Computed values

SiH3 on the (0001) surface of ruthenium precovered with 7.9 oxygen atoms per nm², 1.02 nm² of surface per periodic cell; rev-vdW-DF2; nearest-neighbour Si_ads–Ru_surf distance: 2.34 Å; nearest-neighbour H_ads–Ru_surf distance: 1.73 Å; longest Si-H bond length in the adsorbate: 1.75 Å